Computed values

Crystal	Symmetry	System	Method	Remark	Result
AgCaTeBr	R-3m	-	HSE06+D3	-	density 4.971 g/cm³; mean distance to the nearest neighbour 2.899 Å; lattice constant a 4.490 Å; lattice constant c 40.82 Å; mean distance from the Br site to its 3 nearest neighbours 2.948 Å
barium indium phosphide Ba2InP2	Cmc21	(001) biaxial strain, ε_∥ = +1.5%, ε_⊥ = 0	DFT (r2SCAN)	-	mean distance to the nearest neighbour 2.890 Å; shortest distance from P to its first shell of neighbours 2.601 Å; longest distance from P to its first shell of neighbours 2.683 Å
Y-Ag-Cu-Ga compound YAgCuGa	F-43m	-	PET-OMat-S (machine-learned potential)	without LO-TO splitting	highest zone-center phonon frequency 178 cm⁻¹
anti-CdI2-type dititanium oxide	-	+6.75% [0001]/[1-100] shear strain	hybrid DFT (HSE06)	-	density of states within about 0.2 eV of the Fermi level 0.240 states/eV per atom; mean Fermi velocity 5.705 10⁵ m/s
Ba2GaO3Br	P4/nmm	at 9 GPa	DFT-PBEsol	-	mean electron effective mass 0.38 electron masses
BaLuMn2O6	P4/mmm	-	PBEsol+DMFT	-	largest lasting moment of a d shell in the paramagnet 3.367 μB; largest instantaneous moment of a d shell 3.548 μB
yttrium scandium oxide YSc3O6	R-3	-	r2SCAN0	-	calculated band gap 7.08 eV
Al2Mg2S3Te2	P-3m1	-	MACE-MPA-0+D3(BJ) (machine-learned potential)	-	shear modulus (Hill average) 19.02 GPa; Young's modulus (Hill average) 49.23 GPa; elastic constant C11 87.57 GPa; elastic constant C12 34.37 GPa; elastic constant C13 15.07 GPa; elastic constant C33 64.15 GPa
CdSnO3	R-3c	-	DFT (LDA)	-	hole mass (harmonic mean over directions) 2.117 m_e
CH4	I-43m	-	TASK	-	mean electron effective mass 0.65 electron masses
V-W-Mo compound V2WMo2	R-3m	-	PET-OMat-S (machine-learned potential)	-	lowest optical phonon at the zone centre (negative if imaginary) 171.5 cm⁻¹
Cd7HgS6Se2	P3m1	-	DFT (r2SCAN)	-	onset of strong absorption (10 per μm) 2.780 eV; reflectance at 589 nm 19.82 %; refractive index at 589 nm 2.574; extinction coefficient at 589 nm 0.259; refractive index at 193 nm 2.261; extinction coefficient at 193 nm 1.546
Pd-Al compound Pd3Al	Pm-3m	-	DFT-PBEsol	-	density 10.09 g/cm³; mean distance to the nearest neighbour 2.721 Å; lattice constant a 3.849 Å; mean distance from the Pd site to its 12 nearest neighbours 2.721 Å
K2Mg2SbBi	Pmma	-	hybrid DFT (HSE06)	-	energy relative to the P4mm order -0.244 meV/atom
θ-alumina	C2/m	+3.6% [100] uniaxial strain, lateral dimensions fixed	BEEF-vdW	-	hole mass (harmonic mean over directions) 4.687 m_e; energy relative to the unstrained cell 9.522 meV/atom; uniaxial stress, positive in tension 8.911 GPa
Ti-Zn-Al compound Ti5Zn2Al	I4/mmm	-	BEEF-vdW	-	formation energy -0.23 eV per atom